| Crystal | Space group | Theory | Heat of formation [eV/atom] |
|---|---|---|---|
| (BrCl)(ICl) | Cm | r2SCAN+D4 | -0.14 |